Simulation summary

Calculations on RbInAs2O7 (space group P-1) with DFT (r2SCAN) yield a valence-band separation Ev1 − Ev2 of 0.00 eV.
Calculations on CaCTeO5 (space group Pbca) with DFT (r2SCAN) yield a valence-band separation Ev1 − Ev2 of 0.00 eV.
With DFT (r2SCAN), we obtain for Li8ThSe6 (space group R-3) a valence-band separation Ev1 − Ev2 of 0.00 eV.
With DFT (r2SCAN), we obtain for alpha-LiGaSiO4 a valence-band separation Ev1 − Ev2 of 0.01 eV.